Simulation summary

With r²SCAN+rVV10, we obtain for the reaction MoOF3* + H2 → MoHF3(OH)* on a-HfO2 (6.7 OH/nm²) bearing O-MoOF3* from O-H* + MoOF4 → O-MoOF3* + HF (cell footprint 1.19 nm²) (remark: not checked against measurements; one patch of a glass that a learned potential made; the precursor's own reaction is doubtful) an activation barrier relative to the adsorbed state of 1.91 eV, an apparent barrier (transition state vs. separated reactants) of 1.82 eV and a ΔEr for forming the adsorbed products from the non-interacting reactants of 0.66 eV.